* interstitial hydrogen near the interfaces of a HfO2/SiO2 bilayer dielectric on Si(110), 1.2 Å into the Si from interface 1, the upper (110) face of Si against SiO2, bonded to 1 O at charge +1, bonded to 1 Si at charge -1: HSE (remark: one site in one model; this method missed its lab check) A_iso(29Si) of the atom with the highest spin population, q = 0 -250.9 MHz
* Si vacancy with added 3 H near the interface of pseudomorphic Si0.75Ge0.25 on Si(001), 3.4 Å deep in Si, measured from interface 1: HSE (remark: one site in one model; this method missed its lab check) A_iso(29Si) of the atom with the highest spin population, q = 0 -284.1 MHz
* a Si vacancy near the interface of Si2N2O on Si(001), 3.5 Å into the Si from interface 2, at a site bonded to 4 Si: HSE (remark: one site in one model; the carrier is trapped on other atoms nearby; this method missed its lab check) A_iso(29Si) of the atom with the highest spin population, q = -1 -416.4 MHz
* substitutional B on the Si site with added H near the Si4O5N2/Si(001) interface, 7.7 Å deep in Si, measured from interface 1: HSE (remark: one site in one model; this method missed its lab check) A_iso(29Si) of the atom with the highest spin population, q = -1 -169.3 MHz